Computed values

Formula, Symmetry, System, Method, Remark, Cell volume per atom [A^3/atom]
Hg3ZnSe3Te, Pm, -, PBEsol, -, 28
PrTeF, P4/nmm, -, HSE06, -, 22
MgZn2Te3, #31, -, PBEsol, -, 30
Sr2Li2CoO2S2, #139, -, MACE-MPA-0 (machine-learned potential), doubtful: it relaxed to a cell whose proportions differ from the given one's by over 8%, 16
PtNi2Si4, #166, at 3 GPa, r2SCAN+rVV10+SOC, -, 13
Sc3In2YN6, #164, -, PBEsol, -, 12
TaMoSi4C6, #156, -, HSE12s, -, 11
LiAuO2, #63, -, SevenNet-0 (machine-learned potential), -, 13
InGaAl2Sb4, #115, -, r2SCAN, -, 31
CaInSeS, #160, -, r2SCAN, -, 25
Mg4Zn3O7, I4/mmm, -, PET-OMat-S (machine-learned potential), -, 10
CdHg3SSe3, #6, -, r2SCAN+rVV10, -, 28